Computed values

Calculations on tetragonal AgTaF₆ (space group P4₂/mcm) with DFT-HSE06 yield a formation energy from the elements of -2.89 eV per atom.
With r2SCAN+D4, we obtain for rhombohedral LuO(OH) (space group R3m) a calculated density of 7.24 g/cm³ and an E_hull (compound itself excluded from the hull) of 83 meV atom⁻¹.